Calculated properties

crystal, symmetry, functional, density [g/cm³], energy above competing phases [meV/atom], states at Fermi level [per eV per atom]
orthorhombic HfZnAl, Imma, PBEsol, 9.21, -9, 0.68